LAK on r2SCAN geometries run on InGaZnO4 in the amorphous phase, Zn atom (neighbours O at 1.96, 1.97, 2.01 and 2.17 Å; nearest metal Ga at 2.99 Å; 2.08 Å from the defect) at an O vacancy (charge +1; the missing O was bonded to 1 In, 1 Ga and 2 Zn; nearest metals Ga at 1.8 Å, Zn at 2.1 Å, Zn at 2.1 Å, In at 2.7 Å and In at 3.2 Å) (remark: not checked against measurements; a learned potential made the glass; the isotropic part lacks core polarization; this form is never the stable one in HSE06) finished: contact hyperfine coupling to the Zn-67 nucleus = 67.9 MHz, principal ⁶⁷Zn HFCC (smallest in magnitude) = 62.7 MHz, ⁶⁷Zn hyperfine principal value (intermediate in magnitude) = 66.2 MHz, largest-magnitude principal value of the ⁶⁷Zn hyperfine tensor = 74.9 MHz